Computed values

PBE run on Na8InHg3Pb4 (P-6m2) finished: calculated band gap = 0.00 eV
PBE run on La2AgInSb4 (P-4m2), at 6 GPa finished: calculated band gap = 0.00 eV
HSE06 run on ZnSiN2 (P3m1), under an applied pressure of 3 GPa finished: calculated band gap = 1.94 eV
PBEsol run on InGaPSb (Pmm2), -2.4% biaxial strain in the (001) plane finished: calculated band gap = 0.00 eV
r2SCAN run on In2AlAs3 (I-4m2), -2.4% isotropic strain within the (110) plane finished: calculated band gap = 0.83 eV
HSE06@PBE run on SnSi3O8 (C2) finished: calculated band gap = 5.29 eV
LDA run on RuCoIr2Si8 (P2/m), lattice fixed to that of RuCoNi2Si8 finished: calculated band gap = 0.00 eV
PBEsol run on Ag4CuNiSn2 (P-4m2) finished: calculated band gap = 0.00 eV
PBE+D3(BJ) run on anti-K2NiF4-type Sr4P2O finished: calculated band gap = 1.24 eV
PBEsol run on La2RuAlO6 (I4/m), +0.5% isotropic strain within the (001) plane finished: calculated band gap = 0.00 eV
PBEsol run on Ga3AlN2As2 (Cmm2), -1% isotropic strain within the (001) plane finished: calculated band gap = 0.00 eV
HSE06@PBE run on monoclinic HfO2, under an applied pressure of 7.5 GPa finished: calculated band gap = 6.20 eV; vs experiment: HfO2 (monoclinic, P21/c) at ambient pressure: band gap 5.7 eV
PBE0+D3(BJ) run on TaNb2N3 (Cm) finished: calculated band gap = 1.31 eV
GW (G0W0 from PBE) run on monoclinic InSe finished: calculated band gap = 0.99 eV; vs experiment: InSe (phase not stated): band gap 1.32 eV (0 K)
PBE+D3(BJ) run on CdSnO2 (P21/m) finished: calculated band gap = 0.48 eV
PBEsol run on Mn3IrN (Pm-3m) (remark: doubtful) finished: calculated band gap = 0.00 eV